Calculated properties

r2SCAN+U run on MnGa2F6 (C2/c) finished: electron mass 4° off the ab-plane normal = 0.75 m_0, electron effective mass along the b axis = 0.92 m_0, electron effective mass at 4° from the a axis = 0.99 m_0